Computed values

LDA on r2SCAN+rVV10 geometries predicts that (001)-oriented polar orthorhombic Hf0.5Zr0.5O2 (space group Pca2_1) between short-circuited (110)-oriented molybdenum electrodes (8 cation planes thick, ordered alloy, bcc Mo strained to fit the film, abrupt single-domain model, polarization counted from cubic fluorite, with Zn in place of all the outermost cations and 1 O removed for each outermost cation at its top interface, at the top electrode) (remark: the same calculation in r2SCAN+rVV10 missed its lab check; includes any change in the interface's bonding) has a Φn(P away from electrode) − Φn(P toward electrode) of 0.67 eV. harmonic transition-state theory on r2SCAN+rVV10//rev-vdW-DF2 predicts that the reaction ScCp3* → ScCp2* + (Cp)* on Sc/Si-terminated ScSi(010) (axes c < a < b) (remark: the same calculation in rev-vdW-DF2 missed its lab check on barriers; an adsorbate's ring lies on the surface, and has nearly left its metal; only an estimate, as no saddle converged) has a log10(kf/s⁻¹) at 200 °C of 12.6, a log10(kf/s⁻¹) at 300 °C of 12.7 and a log10(kf/s⁻¹) at 400 °C of 12.8. DD-PBE0 on HSE06 geometries gives a lanthanum–aluminum defect pair (La_Hf–Al_Si) in hafnium silicate (space group I41/amd) (spin-1/2 center with charge -1 and roughly C1 symmetry) a total spin-up minus spin-down population of the Al atoms of -0.01 electrons, a total spin-up minus spin-down population of the Hf atoms of -0.02 electrons, a total spin-up minus spin-down population of the La atoms of 0.01 electrons, a total spin-up minus spin-down population of the O atoms of 1.02 electrons and a total spin-up minus spin-down population of the Si atoms of 0.00 electrons. rev-vdW-DF2 predicts that an ordered monolayer of the amine C10H6F17N (R-NH2 → RNH2*, R = 1H,1H,2H,2H-perfluorodecyl) on rutile TiO2, clean (110) surface (3.49 molecules/nm², 2 per cell) (remark: this kind of calculation missed its lab check; sensitive to the slab's thickness) has a monolayer height, measured from the uncoated surface's highest atom to the molecules' highest atom with H omitted of 12.8 Å.